Computed values

| formula | space group | case | functional | result |
|---|---|---|---|---|
| (110) La2Si2O7 surface | No. 12 | 5.7 Å thick film | HSE06 | computed smallest direct gap 4.993 eV |
| (110) SrMg2Au surface | No. 63 | 4.1 Å thick film | HSE06 | density of states within about 0.2 eV of the Fermi level 0.466 states/eV per atom |
| (110) ordered Hf0.5Zr0.5Ag surface | No. 99 | 9.7 Å thick film | r²SCAN+SOC | work function 4.23 eV |
| Sr3PdSn3Bi2 | No. 157 | - | HSEsol | density of states within about 0.4 eV of the Fermi level 0.405 states/eV per atom |